With HSE06@PBE, we obtain for YB3O6 (Ibam) (+1.2% biaxial strain in the (100) plane) a theoretical band gap of 6.99 eV.

With DFT (LDA), we obtain for orthorhombic germanium(II) sulfide (biaxial ε∥ = +2.4%, (100) plane) a theoretical band gap of 0.93 eV. In the lab, unstrained GeS (orthorhombic, Pnma) shows a band gap of 1.8 eV.

With DFT-r2SCAN, we obtain for TlScSe₂ (R3̄m) (-3.6% strain along the [0001] axis, no transverse cell relaxation) a theoretical band gap of 0.65 eV.

With DFT (LDA), we obtain for Sn3TeSe5 (P31m) a theoretical band gap of 0.15 eV.

Calculations on VSn2S6 (P-3m1) (at 3 GPa) with HSEsol yield a theoretical band gap of 0.00 eV.

Calculations on HfZrTi2O8 (C222) (-1.5% uniaxial strain along [010]) with DFT-r2SCAN yield a theoretical band gap of 2.60 eV.

Calculations on Cu₂F₃ (R3̄c) with DFT-r2SCAN yield a theoretical band gap of 0.00 eV.

With optB88-vdW, we obtain for NbYSe₄ (P6̄m2) (constrained to the ScNbSe₄ lattice) a theoretical band gap of 0.00 eV.

Calculations on InGaO3 (R3c) with PBE0@PBE yield a theoretical band gap of 4.00 eV. In experiments on InGaO3 (β-Ga2O3 type, C2/m), the band gap is 3.3 eV (approximate).

With r²SCANh, we obtain for ZrSrO₂Se (P4/mmm) a theoretical band gap of 3.09 eV.

Calculations on NbTaK₂O₆ (P4/mmm) with HSE06@PBE yield a theoretical band gap of 3.47 eV. When KTa0.5Nb0.5O3 (alloy) is measured, the band gap is 3.6 eV.

With DFT-HSE06, we obtain for alpha-quartz SiO2 (P3221) (-1% biaxial strain in the (0001) plane) a theoretical band gap of 7.75 eV. When unstrained SiO2 (α-quartz, P3121) is measured, the band gap is 8.9 eV.

With HSE06@PBE, we obtain for GeSi5N8 (I-4) a theoretical band gap of 5.15 eV.

Calculations on BN (boron nitride) (P6₃/mmc) (biaxial ε∥ = +3.6%, (0001) plane) with rVV10 yield a theoretical band gap of 3.29 eV. Experiment gives unstrained BN (hexagonal, P63/mmc) a band gap of 6.4 eV (approximate).

With DFT-PBEsol, we obtain for In₂BAsSb₂ (P3m1) a theoretical band gap of 0.00 eV.

Calculations on SrK₂H₂I₂ (P4/mmm) (P = 4 GPa) with HSE06@PBE yield a theoretical band gap of 3.82 eV.

With HSE06@PBE, we obtain for InGa2AlSe4 (P3m1) (+1% biaxial strain in the (0001) plane) a theoretical band gap of 1.33 eV.

With PBEsol0, we obtain for ZnCd₃SSe₃ (R3m) a theoretical band gap of 2.16 eV.

Calculations on ZnCdMg₂O₄ (P3m1) with GW (G0W0 from PBE) yield a theoretical band gap of 1.76 eV.

Calculations on Mg₃CdO₄ (Cm) with PBE0@PBE yield a theoretical band gap of 3.95 eV.

With DFT (LDA), we obtain for Nb₃Ta₂N₅ (C2/m) a theoretical band gap of 0.00 eV.

Calculations on Be₂Na₂O₃ (P2₁/c) (+2.25% shear deformation between [001] and [010]) with HSE06@PBE yield a theoretical band gap of 6.18 eV.

With DFT-PBE, we obtain for V₂BiTaO₁₀ (Pm) (remark: doubtful: the gap is so narrow that the bands may be crossed or inverted) a theoretical band gap of 0.10 eV.

Calculations on GaScMgO₄ (R3m) with DFT (LDA) yield a theoretical band gap of 3.25 eV.

Calculations on Ba2SrTi3O9 (P-3m1) (-1% uniaxial strain along [11-20]) with vdW-DF2 yield a theoretical band gap of 1.72 eV.

Calculations on Hg₄S₂SeTe (P3m1) (under biaxial strain of -3% in the (112̄0) plane, other dimensions fixed) with DFT-PBEsol yield a theoretical band gap of 0.00 eV.

Calculations on rutile-type magnesium difluoride (under biaxial strain of +3% in the (001) plane, other dimensions fixed) with GW (G0W0 from PBE) yield a theoretical band gap of 10.75 eV. Measurements on unstrained MgF2 (P42/mnm) find a band gap of 12.2 eV.

Calculations on CuInH₂O₂ (C2) (constrained to the NaCuH₂O₂ lattice) with DFT-PBEsol yield a theoretical band gap of 0.00 eV.

With PBE0@PBE, we obtain for ZrS₂ (zirconium disulphide) (P2₁/c) (biaxial ε∥ = +0.8%, (010) plane) a theoretical band gap of 2.27 eV. In experiments on unstrained ZrS2 (C6, P-3m1), the band gap is 1.68 eV (indirect).

Calculations on Fe3CoMnNi (P4mm) (on the lattice of Fe3CoPdNi) with DFT-PBE yield a theoretical band gap of 0.00 eV.

With DFT-PBEsol, we obtain for Ga3Li (Pm-3m) (-2.4% biaxial strain in the (111) plane) a theoretical band gap of 0.00 eV.

Calculations on a two-dimensional crystal of W₃Se₅S (biaxial in-plane strain ε = +2%) with revPBE yield a theoretical band gap of 1.32 eV.